Computed values

Formula & Symmetry & System & Theory & Remark & Result \\
\hline
monoclinic AuAsO$_{4}$ & C2/c, monoclinic & - & r2SCAN+D3(BJ)-ATM & - & direction-averaged optical dielectric constant 4.048; long-wavelength refractive index n$_{∞}$ averaged over polarisation directions 2.012 \\
MgMoN2 & P63/mmc & - & LDA & - & direction-averaged optical dielectric constant 11.60; long-wavelength refractive index n$_{∞}$ averaged over polarisation directions 3.406 \\
CsIBr6 & R-3m & on the lattice of CsICl6 & EV93 & doubtful & direction-averaged optical dielectric constant 7.210; long-wavelength refractive index n$_{∞}$ averaged over polarisation directions 2.685 \\
tetragonal Sr$_{2}$ScO$_{3}$Cl & P4/nmm, tetragonal & - & r2SCAN+D3(BJ)-ATM & - & direction-averaged optical dielectric constant 3.568; long-wavelength refractive index n$_{∞}$ averaged over polarisation directions 1.889; n$_{e}$ − n$_{o}$ -0.010 \\